First-principles data

YCs2SbTe4 (P2/m, No. 10); GW (G₀W₀@r2SCAN); theoretical E_g: 1.9 eV